{"compound": "Heusler Ni2MnSb(110)", "space_group": "No. 225", "system": "slab thickness = 6.3 Å", "method": "PBE", "net magnetization [μ_B/atom]": 1.06}
{"compound": "orthorhombic NiPdCoMn(110)", "space_group": "No. 25", "system": "slab thickness = 8.5 Å", "method": "r2SCAN", "net magnetization [μ_B/atom]": 1.73}
{"compound": "monoclinic VTiO4", "space_group": "No. 7", "method": "r2SCAN", "net magnetization [μ_B/atom]": 0.17}
{"compound": "tetragonal CrTiN2(110)", "space_group": "No. 123", "system": "slab thickness = 8.3 Å", "method": "PBEsol", "net magnetization [μ_B/atom]": 0.66}
{"compound": "cubic MnCo", "space_group": "No. 221", "method": "PBEsol", "net magnetization [μ_B/atom]": 2.00}
{"compound": "Mn3Sn", "space_group": "P63/mmc", "system": "(0001) surface, 8.6 Å film", "method": "PBEsol", "net magnetization [μ_B/atom]": 1.75}
{"compound": "K2NiF4-type CrSr2O4(001)", "system": "slab thickness = 6.4 Å", "method": "r2SCAN", "net magnetization [μ_B/atom]": 0.29}
{"compound": "bcc Fe", "space_group": "Im-3m", "system": "(001) surface, 7.0 Å film", "method": "AM05", "net magnetization [μ_B/atom]": 2.60}